First-principles data

At the rev-vdW-DF2//r²SCAN+rVV10 level, the reaction MoCl4* → MoCl3* + Cl* (further dissociation; following MoCl5 → MoCl4* + Cl*; the grafted Mo is bonded to one Ru of the surface) on bare Ru(0001) (1.01 nm² cell) (remark: not checked against measurements; other bonds change too) shows an energy barrier of the reverse step of 0.62 eV.
At the optB88-vdW//rev-vdW-DF2 level, the reaction Co(tmeda)Cl2* → Co(CH3N(CH2)CH2CH2N(CH3)CH3)Cl2* + H* on Si-terminated CoSi2(111) (tmeda: tetramethylethylenediamine) (remark: the same calculation in rev-vdW-DF2 missed its lab check) shows a transition-state energy relative to the adsorbed reactant of 1.05 eV and an energy of the activated complex relative to the reactant in the gas phase of -0.95 eV.
According to scalar-relativistic LDA, a free pair of neutral cadmium atoms (spin-polarized (unrestricted), lowest state found) (remark: unlike r2SCAN's) has a number of excess majority-spin electrons at a distance of 0.6 Å of 2 and a number of excess majority-spin electrons at a distance of 1.5 Å of 0.00.
At the r²SCAN-D4//rev-vdW-DF2 level, the sublimation Al2(C4H10NO)2(Me)4(s) → Al2(C4H10NO)2(Me)4(g) (C4H10NO has SMILES CNCCC[O-]) (molecular solid, space group: P21/c, formula units per primitive cell: 2) (remark: the same calculation in rev-vdW-DF2 missed its lab check on differences between like compounds) shows an electronic sublimation energy (no vibrational corrections) of 126.2 kJ mol⁻¹, a subl. enthalpy (298 K) of 120.6 kJ mol⁻¹ and a DFT-D4 dispersion term in the electronic sublimation energy of 70.3 kJ mol⁻¹.
At the PBEsol level, rock salt-type GaN:Zn,Hf (25% Zn, 25% Hf, relative to all cations) (zero pressure, one Ga24Zn12Hf12N48 SQS) (remark: the same calculation in r2SCAN+rVV10 missed its lab check) shows a ΔE vs. wurtzite (B4) of 343.0 meV per formula unit.
At the harmonic transition-state theory on RPBE//rev-vdW-DF2 level, the dissociation of adsorbed MoN(CO)3 into adsorbed Mo(CO)3 and N on Mo/N-terminated β-Mo2N(001) shows a log10 of the rate constant of the forward reaction in s⁻¹ at 200 °C of 8.9, a log10 of the rate constant of the forward reaction in s⁻¹ at 300 °C of 9.7, a log10 of the rate constant of the forward reaction in s⁻¹ at 400 °C of 10.2 and a log10 of the reverse rate coefficient in s⁻¹ per surface site at 300 °C, for unit coverages of the reacting species of 10.5.
According to r2SCAN, an In atom (bonded to 5 O; 3.24 Å from the defect) at interstitial H (charge -1; as H on metal; nearest metals Ga at 1.8 Å, In at 2.0 Å, Zn at 2.3 Å, Ga at 2.9 Å and In at 3.2 Å) in InGaZnO4 in the amorphous phase (remark: not checked against measurements; a learned potential made the glass; usually not the lowest form at this charge; includes a lasting rearrangement of the glass; without the cell's charged background, about 0.2 eV higher per unit of positive charge; with the core hole its sign may differ) has an In 1s XPS binding energy shift (initial-state approximation) referenced to the mean of all In sites in the defect-free film of -0.23 eV and an In 1s binding energy shift without final-state effects, relative to the same atom in the absence of the defect of 0.00 eV.
According to r2SCAN, an O atom (bonded to 3 In and 1 Zn; 3.47 Å from the defect) at an O vacancy holding two H (charge +2; as one H on metal and a hydroxyl; the missing O was bonded to 2 In and 2 Zn; nearest metals In at 2.0 Å, Zn at 2.1 Å, In at 2.7 Å, Zn at 3.3 Å and Zn at 3.4 Å) in indium zinc oxide (amorphous, 2 In per 1 Zn) (remark: such values missed their lab check; a learned potential made the glass) has an electric quadrupole coupling constant C_Q of the O-17 nucleus of -1.99 MHz and an electric-field-gradient (EFG) asymmetry η of 0.57.
At the r²SCAN with semicore states level, a Zn atom (bonded to 4 O at 1.94 to 2.09 Å) in amorphous indium gallium zinc oxide with an atomic ratio of In:Ga:Zn = 1:3:6 (no defects, quench #4) (remark: such values missed their lab check; a learned potential made the glass) shows a C_Q (e²qQ/h) of ⁶⁷Zn of 17.0 MHz.
At the r2SCAN level, Nb on Si's site in diamond cubic Si (Fd-3m) (in its lowest form at each charge) shows a ΔV_rel (q = +1, EF = EV) of 0.8 Å3, a relaxation volume at charge +1, Fermi level at the bottom of the conduction band of -2.1 Å3, a dE_f/dε_∥ ((001) biaxial strain, tension positive, charge state +1, EF = E_VBM) of -6 meV/%, a strain derivative of the defect formation energy for uniaxial stress along [110] (tensile strain positive), charge state +1, EF at the VBM, minimum over defect orientations of -60 meV/% and a formation energy change per unit tensile strain under [110] uniaxial stress, highest value over orientations, q = +1, EF at the valence band maximum of 55 meV/%.
At the LDA on rescaled PBEsol geometries level, the step along [010] on the (100) surface of Al (Fm-3m) (unreconstructed, one layer high, from the vicinal (401) surface with terraces 8.0 Å wide) (remark: the same calculation in r2SCAN+rVV10 missed its lab check; not converged with the slab's thickness or the k-mesh) shows a step formation energy E_step per unit cell along the step of 231 meV and a step energy per unit length of 58.0 meV/Å.
According to PBEsol, the band of the Ge-H stretch of GeH bonded to three Ge (one mode per cell) at the reacting site before the step AsH3(g) → AsH2* + H* (at two bonded surface atoms (bare Ge and bare Ge)) on otherwise H-covered Ge(110) (1.4 nm² cell) has a d_avg of the bonds involved in the stretching mode of 1.558 Å.
According to HSE06 on r²SCAN geometries, an In atom (bonded to 6 O at 2.12 to 2.39 Å) in indium gallium oxide (amorphous, 1 In per 1 Ga) (no defects, quench #2) (remark: such values missed their lab check, which had only other elements; a learned potential made the glass; the sign means little, as η is near 1) has a C_Q(¹¹⁵In) of 199 MHz.
According to r2SCAN, vacancy-mediated Ag diffusion on the Cu sublattice in fcc Cu (path: the lowest for long-range travel) (remark: the same calculation in PBEsol missed its lab check) has a pressure derivative of the migration barrier, dE_m/dP of 1.8 Å3, a strain derivative of the migration barrier for biaxial strain in the (111) plane (tensile positive), minimum over orientations of -31 meV/%, a dE_m/dε for in-plane biaxial strain, (111) plane (ε > 0 in tension, max. over orientations) of -15 meV/%, a (∂Em/∂ε)_min over orientations, uniaxial stress along [100], tension positive of -61 meV/% and a (∂Em/∂ε)_max over orientations, uniaxial stress along [100], tension positive of 33 meV/%.
At the HSE06-D3(BJ)//r²SCAN+rVV10 with a ωB97M-V cluster correction level, the etch step (*O)3SiH + HF(g) + H2O(g) → (*O)3SiF + H2(g) + H2O(g) (HF replacing H, with H2O as the proton's relay) on α-cristobalite SiO2 cut along the (101) plane and hydroxylated to 4.9 Q³ Si–OH groups per nm² (simulation cell of 1.63 nm²) (remark: r2SCAN+rVV10 missed its lab check on barriers) shows an activation energy from the adsorbed state of 1.42 eV, a transition-state energy minus the sum of the isolated reactant energies of 0.18 eV and a reverse barrier from the adsorbed products of 2.31 eV.
According to r²SCAN-D4//ωB97X-D3(BJ), gaseous Nb(NH2) (name: amidoniobium) (remark: not checked against measurements) has a vertical ionisation energy (VIE) of 6.77 eV, an IE_ad of 6.75 eV, a vertical electron affinity of 0.35 eV, an EA (adiabatic) of 0.36 eV and a first VDE of the corresponding monoanion of 0.37 eV.